{"formula": "VCsOBrCl₃", "sg": "P1, No. 1", "xc": "HSE06 hybrid DFT", "calculated direct band gap [eV]": 2.318}
{"formula": "Ca2Pd3Sn2", "sg": "R3m", "xc": "HSE06 hybrid DFT", "calculated bandgap energy [eV]": 0.00}
{"formula": "AlAg₂Sc₃", "sg": "P-3m1, No. 164", "xc": "PET-OMAD-S (machine-learned potential)", "c44 [GPa]": 31.92, "Hill-averaged Poisson ratio": 0.314, "polycrystalline longitudinal sound velocity [km/s]": 4.901, "transverse sound velocity vt of the polycrystalline aggregate [km/s]": 2.552, "θD from the mean sound velocity [K]": 317.1}
{"formula": "Al₃BP₃Sb", "sg": "Pmm2, No. 25", "case": "fixed Al₃BP₃As cell", "xc": "r2SCAN meta-GGA", "density of electronic states g(E) within roughly 0.4 eV on either side of the Fermi level [states/eV per atom]": 0.070}
{"formula": "tetrataenite (FeNi)", "case": "sheared by +2.4% between the [001] and [100] axes", "xc": "MS1", "magnetization M [μB per atom]": 1.71, "lab value": "unstrained Fe0.5Ni0.5 (alloy, Fm-3m): saturation moment per atom = 1.56 μB (single crystal, 300 K, disordered, volume magnetization)"}
{"formula": "AgScSSe", "sg": "R3m, No. 160", "xc": "DFT (PBEsol)", "incompressibility [GPa]": 73}
{"formula": "ZnGeAs2", "sg": "R3m", "xc": "PET-MAD-S 1.6 (machine-learned potential)", "relative energy E_rel (reference: I-42d structure) [meV/atom]": 55.04}
{"formula": "Cu₄ScMg", "sg": "F-43m, No. 216", "xc": "HSE06 hybrid DFT", "density of electronic states g(E) within roughly 0.4 eV on either side of the Fermi level [states/eV per atom]": 0.397}